Simulation summary

Q: What does r2SCAN on HSE06 geometries give for Sc on the Hf site in baddeleyite-type HfO2 (charge +1, spin 1, about C1 symmetry, nucleus: O with 2 Hf at 2.04 to 2.07 Å and 1 Sc at 2.16 Å, 2.56 Å from the atom with the most spin) (remark: a lower, rearranged state exists)?
A: The quadrupole coupling eQVzz/h of ¹⁷O is -2.33 MHz and the net spin on the atom (in its Voronoi cell) is 0.130 electrons.